Task: estimate the HSE06+D3 result for ordered In0.5Ga0.5Te (space group #160).
Answer: V/N 31.0 A^3/atom